First-principles data

hybrid DFT (HSE06) gives orthorhombic C₉H₈S₃ [P2₁2₁2₁] a theoretical VBM–CBM gap of 3.32 eV.
hybrid DFT (HSE06) gives LaCe2YP4 [P2/m] a theoretical VBM–CBM gap of 0.00 eV.
hybrid DFT (HSE06) gives 21H-SiC [P3m1] a theoretical VBM–CBM gap of 2.49 eV. Experimentally, SiC (hexagonal, P63mc) has a band gap of 3.26 eV.
DFT (r2SCAN) gives tetragonal Co₄Ni₄Pt [I4/mmm] a theoretical VBM–CBM gap of 0.00 eV.
r2SCAN+rVV10 predicts that Rb2TlSbCl6 [P21/c] has a theoretical VBM–CBM gap of 2.40 eV.
r2SCAN+rVV10 gives triclinic NaEu(C₂O₄)(SO₃)·3H₂O [P1̄] a theoretical VBM–CBM gap of 0.12 eV.
hybrid DFT (HSE06) predicts that Ag2TeSe [Cm] has a theoretical VBM–CBM gap of 0.00 eV.
DFT (r2SCAN) gives tetragonal Ga₈Al [I4/mmm] a theoretical VBM–CBM gap of 0.00 eV.
DFT (r2SCAN) gives tetragonal CaNi₄Si₄ [I4/m] a theoretical VBM–CBM gap of 0.00 eV.
r2SCAN+rVV10 predicts that Tl2PuI4Br2 [C2/m] has a theoretical VBM–CBM gap of 0.64 eV.
hybrid DFT (HSE06) predicts that monoclinic C₉H₁₆N₂O₆ [Cc] has a theoretical VBM–CBM gap of 6.54 eV.
hybrid DFT (HSE06) predicts that triclinic C₂₆H₃₈N₄O₈P₂ [P1̄] has a theoretical VBM–CBM gap of 3.75 eV.